DFT results

r²SCAN run on MoSSe (P-3m1), point defect N_{Se}, doped with 25% nitrogen, biaxially strained by -3% in the ordered crystal's own (0001) plane finished: calculated energy separation between the highest filled and lowest empty states = 0.000 eV
LDA run on In2Ga2SSe3 (P3m1), point defect V_{Se}× (site 2 of 3), +1% biaxial strain in the (0001) plane of the ordered structure, 32-atom supercell finished: calculated energy separation between the highest filled and lowest empty states = 0.112 eV